DFT results

the aqueous conversion of [Ni(C3H4N2)(OH)(H2O)4]⁺ (octahedral, triplet, ligand bound by 1 ring N, protonated at ring N) to [Ni(C3H3N2)(H2O)5]⁺ (octahedral, triplet, ligand bound by 1 ring N), balanced by liquid water; ligand, in any protonation state: pyrazole / ωB97M-V/SMD//B3LYP-D4 with no outer waters (remark: not checked against measurements) / standard Gibbs energy change at 25 °C: -1.3 kJ/mol
aqueous conversion of [CrCl(H2O)4]⁺ (square pyramidal, quintet) to [CrCl(H2O)3]⁺ (square planar, quintet), equation balanced using liquid H2O / LC-ωPBE-D3(BJ)/SMD//B3LYP-D4 with no outer waters (remark: not checked against measurements) / standard Gibbs energy change at 25 °C: 7.7 kJ/mol
aqueous conversion of [In(OH)(H2O)5]²⁺ (octahedral, singlet) to [In(OH)(H2O)6]²⁺ (pentagonal bipyramidal, singlet), equation balanced using liquid H2O / r²SCAN-D4/SMD//B3LYP-D4 with no outer waters (remark: not checked against measurements) / standard Gibbs energy change at 25 °C: 12.9 kJ/mol
aqueous conversion of [Sc(NO3)(H2O)5]²⁺ (pentagonal bipyramidal, singlet, ligand bound by 2 O) to [Sc(NO3)(H2O)6]²⁺ (square antiprismatic, singlet, ligand bound by 2 O), balanced by liquid water; ligand, in any protonation state: nitrate / ωB97M-V/SMD//B3LYP-D4 with no outer waters (remark: not checked against measurements) / standard Gibbs energy change at 25 °C: 11.7 kJ/mol
aqueous-phase transformation of the distorted octahedral complex [TiCl<sub>3</sub>(OH)(H<sub>2</sub>O)<sub>2</sub>] into the trigonal bipyramidal complex [TiCl<sub>3</sub>(OH)(H<sub>2</sub>O)] (both singlets), equation balanced using liquid H2O / ωB97M-V/SMD//B3LYP-D4 with no outer waters (remark: not checked against measurements) / standard Gibbs energy change at 25 °C: 23.4 kJ/mol
aqueous conversion of [Mn(C4H4O6)(H2O)3] (octahedral, sextet, ligand bound by 1 alcohol OH and 2 carboxyl O, protonated at alcohol O and coordinated alcohol O) to [Mn(C4H4O6)(H2O)4] (octahedral, sextet, ligand bound by 2 carboxyl O, protonated at alcohol O ×2), balanced by liquid water; ligand, in any protonation state: L-tartrate / PBE0-D3(BJ)/SMD//B3LYP-D4 with no outer waters (remark: not checked against measurements) / standard Gibbs energy change at 25 °C: 7.3 kJ/mol
aqueous conversion of [In(CH4N2S)(H2O)5]³⁺ (octahedral, singlet, ligand bound by 1 S) to [In(CH4N2S)(H2O)6]³⁺ (pentagonal bipyramidal, singlet, ligand bound by 1 S), balanced by liquid water; ligand, in any protonation state: thiourea / ωB97M-V/SMD//B3LYP-D4 with 12 explicit outer waters and a learned potential's vibrations (remark: not checked against measurements; unsure by about 10 kJ/mol) / standard Gibbs energy change at 25 °C: 34.0 kJ/mol
aqueous conversion of [HfF(OH)(H2O)5]²⁺ (distorted pentagonal bipyramidal, singlet) to [HfF(OH)(H2O)4]²⁺ (octahedral, singlet), equation balanced using liquid H2O / LC-ωPBE-D3(BJ)/SMD//B3LYP-D4 with no outer waters (remark: not checked against measurements) / standard Gibbs energy change at 25 °C: 7.4 kJ/mol